Task: estimate the PBEsol result for the band of the antisymmetric Si-O stretch of O bonded to two Si (one mode per cell) at the reacting site after the step Si-O-H* + HfCl4 → Si-O-HfCl3* + HCl (earlier: SiCl4 binds at O-H and loses Cl as HCl, then H2O replaces the grafted group's Cl with OH, releasing HCl (three times)) on α-cristobalite SiO2(101) with 4.9 single silanols per nm² (1.6 nm² cell) (remark: not checked against measurements; the product may have lower forms).
Answer: IR intensity per cell with the field normal to the surface 250 km/mol

Task: estimate the HSE06 result for the S<sub>O</sub>–V<sub>O</sub> center in monoclinic HfO<sub>2</sub> (P2<sub>1</sub>/c) (charge -1, spin 1/2, on the O site with 3 Hf at a mean 2.08 Å and the O site with 3 Hf at a mean 2.08 Å, about C1 symmetry, nucleus: Hf with 7 O at 2.07 to 2.26 Å, 3.09 Å from the atom with the most spin) (remark: hardly checked against measurements for such a metal; this charge is never the stable one; the orbital term is left out, and may be large; the isotropic part lacks core polarization).
Answer: isotropic component of the ¹⁷⁷Hf hyperfine tensor -16.5 MHz and dipolar ¹⁷⁷Hf hyperfine coupling constant T (A∥ = a<sub>iso</sub> + 2T) 6.49 MHz

Q: What does PBEsol on rescaled r2SCAN geometries give for the F–F complex, with each F sitting off-centre in its own Mo vacancy, in cubic Mo (Im-3m) (108-site supercell, 2.52 Å apart, on lattice sites 4.46 Å apart, sharing 3 host neighbours, each F beside 5 Mo) (remark: the same calculation in r2SCAN missed its lab check on indium's pairs in Cu and Ag; may include binding to the vacancy beside F; the interaction reaches far, so further shells and periodic images may matter)?
A: The binding energy (positive for attraction) is 0.388 eV.

Q: What does HSE06 ΔSCF on r2SCAN+rVV10 geometries give for a surface Zr atom (bonded to 6 O, and to N of the adsorbate; 1.4 Å below the adsorbate-free surface's top heavy atom; one of 2 alike) beside intact adsorbed N2H4 on bare monoclinic ZrO2(-111) (coverage 0.75 per nm²) (remark: its lab check passed, but had no case like this; its calibration, in a metal, may not carry over; less sure for a transition metal in a compound)?
A: The E<sub>B</sub>(Zr 3d5/2) (adsorbate-free surface E<sub>vac</sub> = 0, calibrated to one experimental line) is 186.80 eV.

Task: estimate the LAK on r2SCAN geometries result for a Ga atom (with a share of the trapped electrons; neighbours O at 1.91, 1.91 and 1.94 Å; nearest metal Ga at 2.45 Å; 1.66 Å from the defect) at an O vacancy holding one H (charge -1; as H on metal; the missing O was bonded to 3 Ga; nearest metals Ga at 1.5 Å, Ga at 1.7 Å, Ga at 2.0 Å, Ga at 3.1 Å and Ga at 3.3 Å) in amorphous Ga2O3 (remark: such values missed their lab check; a learned potential made the glass; metals trap two of the electrons).
Answer: ⁷¹Ga quadrupolar coupling constant C_Q -25.1 MHz and electric-field-gradient (EFG) asymmetry η 0.47

Task: estimate the harmonic transition-state theory on rev-vdW-DF2 result for the CH<sub>3</sub>CH(CH<sub>3</sub>)OH* → CH<sub>3</sub>CH(CH<sub>3</sub>)O* + H* step on an Ir(111) slab with 2.5 Me-amd per nm² already adsorbed (1.61 nm² cell, Me-amd: N,N'-dimethylacetamidinate) (remark: this method missed its lab check on clean surfaces' barriers; any barrier to entering the layer is left out; may be too fast, as any rise to the separated fragments isn't counted).
Answer: log10 of the reactive sticking coefficient at 300 °C, neglecting site blocking by the layer -2.8

Q: What does r2SCAN give for the recoil ejection of SiBr from the surface of Si(100)(2×1) with H–Si–Si–H dimers after replacement of H by Br to a coverage of 0.8 × 10¹⁴ atoms/cm² (kick along the outward normal to the group SiBr as a whole, which has 3 Si-Si bonds to the surface and whose Si lies 2.08 Å below the highest atom, 1.18 nm² cell at 0 K) (remark: on a coarse k-mesh that may miss the band edges)?
A: The calculated pre-recoil slab bandgap is 1.70 eV.

Task: estimate the RPBE result for Ag at the Σ3 (111)[1-10] symmetric tilt grain boundary in fcc Rh (one solute atom per 0.75 nm²) (remark: only its sign in r2SCAN was checked against measurements).
Answer: ΔW<sub>sep</sub> per solute atom (Rice-Wang), solute at the most stable site of either fracture surface, negative for embrittlement -0.96 eV